With r2SCAN, we obtain for ordered Na0.5Li1.5SrS2 in Cm, no. 8 a first-shell ⟨d⟩ at the S site of 2.739 Å.